Calculated properties

Crystal & Symmetry & Case & Theory & Result \\
\hline
trigonal ScGeBi$_3$Se$_7$ & P3m1 & strained +1.8% in shear between [0001] and [11$\bar{2}$0] & r2SCAN+rVV10 & ⟨d$_{NN}$⟩ 2.796 Å; shortest center-to-vertex distance in the Ge coordination polyhedron 2.800 Å; first-shell Ge bond distance (max.) 2.844 Å \\
PdTaNbSe$_6$ & - & two-dimensional (2D) nanosheet, biaxial strain ε$_∥$ = +2.4% & LDA & ⟨d$_{NN}$⟩ 2.513 Å; z$_{max}$ − z$_{min}$ of the atomic positions 3.816 Å; shortest center-to-vertex distance in the Pd coordination polyhedron 2.434 Å; first-shell Pd bond distance (max.) 2.450 Å \\